First-principles data

With HSE06 hybrid DFT, we obtain for a defect pair of interstitial H and Sc incorporated on the Hf sublattice (H_i–Sc_Hf) in monoclinic HfO2 (charge +1, spin 1/2, about C1 symmetry, nucleus: Hf with 7 O at 2.05 to 2.21 Å, 2.19 Å from the atom with the most spin) a net spin within the atom's Voronoi cell of -0.011 electrons, a p-projected spin magnetization within the atom's PAW sphere of -0.001 electrons and a d-projected spin magnetization within the atom's PAW sphere of -0.011 electrons.
With PBEsol on HSE06 geometries, we obtain for F on O's site next to Y on Zr's site in HfZrO4 (Pc) (polar orthorhombic phase, Hf and Zr in alternate (001) planes, charge -1, spin 1/2, on the O site with 1 Hf and 2 Zr at a mean 2.11 Å, about C1 symmetry, nucleus: Hf with 7 O at 2.06 to 2.23 Å, 3.39 Å from the atom with the most spin) (remark: this charge is never the stable one) a net spin within the atom's Voronoi cell of 0.026 electrons.
Calculations on Sb on Sn's site next to a vacancy of Sn in rutile SnO2 (P42/mnm) (charge -2, spin 1/2, about C1 symmetry, nucleus: Sn with 6 O at 1.93 to 2.12 Å, 2.09 Å from the atom with the most spin) with DD-PBE0 on HSE06 geometries (remark: not fully relaxed) yield a net spin within the atom's Voronoi cell of -0.005 electrons.
With r²SCAN on HSE06 geometries, we obtain for S on N's site next to Sc on Al's site in wurtzite AlN (P63mc) (charge 0, spin 1/2, about Cs symmetry, nucleus: Al with 4 N at 1.84 to 1.91 Å, 3.1 Å from the atom with the most spin, mean of 2 alike) a net spin within the atom's Voronoi cell of 0.038 electrons.